Calculated properties

Q: What does r2SCAN+rVV10//rev-vdW-DF2 give for decomposition of adsorbed CNH to adsorbed NH and adsorbed atomic carbon on the Mo(110) surface (remark: not checked against measurements)?
A: The surface reaction energy ΔE, each adsorbate in its own cell is -1.14 eV.

Task: estimate the r2SCAN+rVV10 result for the reaction Ru(chd)(CO)3 → Ru(chd)(CO)2* + CO* (Ru(chd)(CO)3 = tricarbonyl(1,3-cyclohexadiene)ruthenium) at a full inhibitor layer of 3-hexyne (bound by hexyne → C6H9* + ½ H2; 3.2 per nm²) on clean (0001) facet of Ru (in-plane cell area 1.57 nm²) (remark: not checked against measurements).
Answer: reaction energy to the adsorbed products, relative to the separated reactants -0.47 eV